Q: What does PET-MAD-S 1.6 (machine-learned potential) give for ordered CdTe$_{0.75}$S$_{0.25}$ (P$\bar{4}$3m)?
A: The highest zone-centre vibration of the computed cell is 228.1 cm⁻¹ and the energy of mixing from CdTe and CdS in the F-43m structure is 26.52 meV/atom.